compound & space group & system & functional & result \\
\hline
(310) Bi3Sr4 surface & I-43d, #220 & top layer half a layer of Sr, then Bi and, on the other side, top layer half a layer of Sr, then SrBi2 & r²SCAN+rVV10 & surface energy γ̄ (mean of top and bottom surfaces) 0.66 J m⁻²; mean direction-averaged surface stress (tensile positive) 0.3 N/m \\
(100) Fe3Y4B6 surface & C2/m, #12 & top layer Y, then FeB2 and, on the other side, top layer Fe, then 2 B & r²SCAN & surface energy γ̄ (mean of top and bottom surfaces) 1.79 J m⁻²; mean direction-averaged surface stress (tensile positive) 1.9 N/m \\
(001) Nb7BaO9 surface & P4/mmm, #123 & top layer BaO, then 2 O and, on the other side, top layer 2 O, then Nb & r²SCAN & surface energy γ̄ (mean of top and bottom surfaces) 1.10 J m⁻²; mean direction-averaged surface stress (tensile positive) 2.1 N/m \\
(100) SnHgS surface & P2_1/m, #11 & top layer half a layer of Hg, then Hg and, on the other side, top layer half a layer of Hg, then Sn & r²SCAN+rVV10 & surface energy γ̄ (mean of top and bottom surfaces) 0.31 J m⁻²; mean direction-averaged surface stress (tensile positive) 0.4 N/m \\
(001) CdCuAgSiSe4 surface & I-4, #82 & top layer Ag (out of AgCu), then 2 Se and, on the other side, top layer Cu (out of AgCu), then 2 Se & r²SCAN & surface energy γ̄ (mean of top and bottom surfaces) 0.26 J m⁻²; mean direction-averaged surface stress (tensile positive) 0.2 N/m \\
YZr2N3 & I4/mmm & (001) surface, ending in ZrN over ZrN and, on the other side, ending in YN over ZrN & r²SCAN & surface energy γ̄ (mean of top and bottom surfaces) 1.35 J m⁻²; mean direction-averaged surface stress (tensile positive) 3.1 N/m \\
V6PtGa & Pm-3 & (110) surface, ending in 2 V over PtGa and, on the other side, ending in 2 V over 2 V and PtGa & r²SCAN & surface energy γ̄ (mean of top and bottom surfaces) 2.72 J m⁻²; mean direction-averaged surface stress (tensile positive) 0.2 N/m \\
(101) Sn3Rh4YSr2 surface & P-4m2, #115 & top layer Sr, then RhSn and, on the other side, top layer Sr, then YRh & r²SCAN & surface energy γ̄ (mean of top and bottom surfaces) 1.09 J m⁻²; mean direction-averaged surface stress (tensile positive) 1.2 N/m \\
(010) CuPtLa2 surface & Pmc2_1, #26 & top layer half a layer of LaCu, then LaCu and, on the other side, top layer half a layer of LaCu, then LaPt & r²SCAN & surface energy γ̄ (mean of top and bottom surfaces) 0.97 J m⁻²; mean direction-averaged surface stress (tensile positive) 1.0 N/m \\
(001) Al2Fe3Mn surface & Cmmm, #65 & top layer MnAl2, then 3 Fe and, on the other side, top layer 3 Fe, then MnAl2 & r²SCAN & surface energy γ̄ (mean of top and bottom surfaces) 2.22 J m⁻²; mean direction-averaged surface stress (tensile positive) 1.3 N/m \\
(001) MgCa3Te4 surface & P4/mmm, #123 & top layer MgTe, then CaTe and, on the other side, top layer CaTe, then CaTe and CaTe & r²SCAN+rVV10 & surface energy γ̄ (mean of top and bottom surfaces) 0.38 J m⁻²; mean direction-averaged surface stress (tensile positive) 0.3 N/m \\
(111) InCa surface & Pm-3m, #221 & top layer In, then Ca and, on the other side, top layer Ca, then In & r²SCAN & surface energy γ̄ (mean of top and bottom surfaces) 0.85 J m⁻²; mean direction-averaged surface stress (tensile positive) 0.7 N/m \\
(110) RhNi4La surface & Cmmm, #65 & top layer Ni, then NiRh and, on the other side, top layer LaNi, then Ni & r²SCAN & surface energy γ̄ (mean of top and bottom surfaces) 1.87 J m⁻²; mean direction-averaged surface stress (tensile positive) 1.5 N/m \\
(112) Ga3CuLa surface & I4mm, #107 & top layer Cu, then LaGa2 and, on the other side, top layer Ga, then LaGa2 & r²SCAN & surface energy γ̄ (mean of top and bottom surfaces) 1.08 J m⁻²; mean direction-averaged surface stress (tensile positive) 1.2 N/m \\
CaCu5-type YCu5 & P6/mmm & (10-11) surface, ending in half a plane of Cu over Cu and Cu and, on the other side, ending in half a plane of Cu over YCu2 & r²SCAN & surface energy γ̄ (mean of top and bottom surfaces) 1.62 J m⁻²; mean direction-averaged surface stress (tensile positive) 1.0 N/m \\
(101) AlMnSi surface & I4mm, #107 & top layer Si, then Mn and, on the other side, top layer Al, then Mn & r²SCAN & surface energy γ̄ (mean of top and bottom surfaces) 2.76 J m⁻²; mean direction-averaged surface stress (tensile positive) 1.7 N/m \\
(010) Cu3SnP4O16 surface & Pm, #6 & top layer 2 O, then CuSnP2O4 and, on the other side, top layer 2 O, then Cu2P2O4 & r²SCAN & surface energy γ̄ (mean of top and bottom surfaces) 0.51 J m⁻²; mean direction-averaged surface stress (tensile positive) 1.5 N/m \\
(0001) AlGaPt4Sc2 surface & P-3m1, #164 & top layer Pt, then Ga and, on the other side, top layer Sc, then Pt and Al & r²SCAN & surface energy γ̄ (mean of top and bottom surfaces) 1.61 J m⁻²; mean direction-averaged surface stress (tensile positive) 0.2 N/m \\
(010) NiLa4Si3 surface & Pmm2, #25 & top layer La2NiSi, then La2Si2 and, on the other side, top layer La2Si2, then La2NiSi & r²SCAN & surface energy γ̄ (mean of top and bottom surfaces) 1.14 J m⁻²; mean direction-averaged surface stress (tensile positive) 0.8 N/m \\
(20-1) Ag3P11 surface & Cm, #8 & top layer Ag, then P and, on the other side, top layer 2 P, then Ag & r²SCAN & surface energy γ̄ (mean of top and bottom surfaces) 0.69 J m⁻²; mean direction-averaged surface stress (tensile positive) 0.4 N/m \\
Sc4Zn2InGa & R-3m & (0001) surface, ending in half a plane of Zn over Sc & r²SCAN & surface energy γ̄ (mean of top and bottom surfaces) 1.45 J m⁻²; mean direction-averaged surface stress (tensile positive) 1.1 N/m \\
(001) Pd2PrSi2 surface & I4/mmm, #139 & top layer Pr, then Si and, on the other side, top layer Si, then 2 Pd & r²SCAN & surface energy γ̄ (mean of top and bottom surfaces) 1.62 J m⁻²; mean direction-averaged surface stress (tensile positive) 0.5 N/m \\
(0001) Nb2CuS4 surface & P3m1, #156 & top layer S, then Nb and S & r²SCAN+rVV10 & surface energy γ̄ (mean of top and bottom surfaces) 0.20 J m⁻²; energy per unit area to cleave the crystal 24.6 meV Å⁻²; mean direction-averaged surface stress (tensile positive) -0.1 N/m \\
(001) ordered CdTe0.5Se0.5 surface & P-4m2, #115 & top layer half a layer of Cd, then Se and, on the other side, top layer half a layer of Cd, then Te & r²SCAN+rVV10 & surface energy γ̄ (mean of top and bottom surfaces) 0.50 J m⁻²; mean direction-averaged surface stress (tensile positive) 0.1 N/m \\
(10-11) CuPtSr2P2 surface & P-6m2, #187 & top layer half a layer of Sr, then Pt and, on the other side, top layer half a layer of Sr, then Cu & r²SCAN & surface energy γ̄ (mean of top and bottom surfaces) 0.99 J m⁻²; mean direction-averaged surface stress (tensile positive) 0.3 N/m \\
ErCuGe & P63mc & (10-12) surface, ending in half a plane of Cu over Ge and 2 Er and, on the other side, ending in half a plane of Cu over Ge & r²SCAN & surface energy γ̄ (mean of top and bottom surfaces) 1.47 J m⁻²; mean direction-averaged surface stress (tensile positive) 0.7 N/m \\
(101) InZr6Sc surface & P4/mmm, #123 & top layer ScZr, then 2 Zr and, on the other side, top layer 2 Zr, then ZrIn & r²SCAN & surface energy γ̄ (mean of top and bottom surfaces) 1.81 J m⁻²; mean direction-averaged surface stress (tensile positive) 1.7 N/m \\
(01-12) NbCaO3 surface & R3c, #161 & top layer O, then Ca and, on the other side, top layer O, then Nb & r²SCAN & surface energy γ̄ (mean of top and bottom surfaces) 1.22 J m⁻²; mean direction-averaged surface stress (tensile positive) 0.2 N/m \\